Simulation summary

rVV10 gives HfZrS2Te2 (space group Cm) (+1% biaxial strain in the (100) plane) a min. optical phonon freq. at Γ (imag. as negative) of 57.96 cm^-1.
MACE-MPA-0+D3(BJ) (machine-learned potential) predicts that ZrSe2Br2 (space group C2/m) (-1.2% biaxial strain in the (001) plane) has a min. optical phonon freq. at Γ (imag. as negative) of 57.34 cm^-1.
PET-MAD-S 1.6+D3(BJ) (machine-learned potential) gives Mg₃Hg₄Se₂Te₅ (space group R3m, rhombohedral) a min. optical phonon freq. at Γ (imag. as negative) of 13.55 cm^-1.
GAM gives CaCdAsH (space group P63mc) (+1% uniaxial strain along [11-20]) a min. optical phonon freq. at Γ (imag. as negative) of 52.15 cm^-1.
PET-OMAD-S (machine-learned potential) predicts that CuAuSrGe₂ (space group I4̄m2, tetragonal) has a min. optical phonon freq. at Γ (imag. as negative) of 20.36 cm^-1.
PBEsol gives Al₄CuPtRh₂ (space group R3̄m, rhombohedral) a min. optical phonon freq. at Γ (imag. as negative) of 81.52 cm^-1.
r2SCAN+D3(BJ) predicts that ordered ScIn₀.₅Ga₀.₅O₃ (space group P3̄m1, trigonal) has a min. optical phonon freq. at Γ (imag. as negative) of 66.83 cm^-1, a direction-averaged optical dielectric constant of 4.319, a long-wavelength index of refraction (isotropic average) of 2.078 and a Δn (ne − no) of -0.067.
PET-OMat-S+D3(BJ) (machine-learned potential) gives Ca₃SeO₆ (space group R3̄, rhombohedral) a min. optical phonon freq. at Γ (imag. as negative) of 129.2 cm^-1.